First-principles data

crystal optics for second-harmonic generation (r2SCAN's bands, shifted to HSE06's gap) run on In3GaP4 (space group I-42m), wavelength: 2090 finished: Δn at 2090 nm = 0.008